1. Al4PtCo2Ir [R-3m]: MACE-MPA-0 (machine-learned potential) (remark: without LO-TO splitting) maximum zone-center phonon frequency (no LO-TO splitting) 318 cm-1
2. InAsS4 [I-4]: r2SCAN (remark: without LO-TO splitting) maximum zone-center phonon frequency (no LO-TO splitting) 411 cm-1
3. HgNi2AgSc4 [R-3m]: PET-OMat-S (machine-learned potential) (remark: without LO-TO splitting) maximum zone-center phonon frequency (no LO-TO splitting) 223 cm-1
4. Pd2Ag6Ru [Immm]: PET-OMat-S (machine-learned potential) (remark: without LO-TO splitting) maximum zone-center phonon frequency (no LO-TO splitting) 163 cm-1